Computed values

GGA-PBE gives a (001) film of vanadium monoboride (VB) (about 9 Å thick, with Ta for the outermost V) a mean distance to the nearest neighbour of 2.006 Å, a height between the outermost atoms of 7.630 Å and a distance from a replaced site to the nearest atom of the rest of the film of 2.273 Å. GGA-PBEsol predicts that a (100) slab of costibite (cobalt sulfoantimonide) (9.0 Å film) has a mean distance to the nearest neighbour of 2.236 Å, a distance between the film's outermost nuclei of 7.226 Å and a shortest distance between two atoms of 2.083 Å. GGA-PBEsol predicts that a (100) slab of TiGeSi [#43] (3.7 Å film) has a mean distance to the nearest neighbour of 2.491 Å, a distance between the film's outermost nuclei of 2.784 Å and a shortest distance between two atoms of 2.461 Å. GGA-PBEsol predicts that a (111) slab of gold (Au) (16.5 Å film) has a mean distance to the nearest neighbour of 2.880 Å, a distance between the film's outermost nuclei of 14.17 Å and a shortest distance between two atoms of 2.879 Å. GGA-PBEsol gives a (001) slab of NaCl-type cadmium monosulfide (10.8 Å film) a mean distance to the nearest neighbour of 2.643 Å, a distance between the film's outermost nuclei of 8.227 Å and a shortest distance between two atoms of 2.610 Å. rev-vdW-DF2 gives a sheet of PbGeCTe [R3m] (3 layers) a mean distance to the nearest neighbour of 2.293 Å, a height between the outermost atoms of 24.01 Å and a mean spacing of the layers of 9.141 Å. r²SCAN gives a (110) slab of PbSnTe₂ [#123] (12.7 Å film) a mean distance to the nearest neighbour of 2.996 Å, a distance between the film's outermost nuclei of 9.891 Å and a shortest distance between two atoms of 2.929 Å. GGA-PBEsol gives a (0001) slab of corundum-type diindium trisulfide (11.7 Å film) a mean distance to the nearest neighbour of 2.556 Å, a distance between the film's outermost nuclei of 9.019 Å and a shortest distance between two atoms of 2.488 Å.